YNi₂B₂C [I4/mmm, tetragonal], (1 0 0) face, d_slab = 3.5 Å
functional: GGA-PBEsol
surface formation energy: 2.4 J m⁻²

rock-salt CdS [Fm-3m], (110) surface, 9.5 Å film
functional: GGA-PBE
calculated band gap: 0.0 eV
experiment: bulk CdS (wurtzite, P63mc): band gap 2.45 eV (direct)

SrHg [Pm-3m], In substituting for Hg, 1 in 16
functional: r2SCAN meta-GGA
ΔE_sub: 0.1 eV

WC-type TaN
functional: GGA-PBE
ΔH_f: -1.1 eV per atom
experiment: TaN (hexagonal): formation enthalpy -251 kJ/mol, or -1.3 eV/atom (298 K)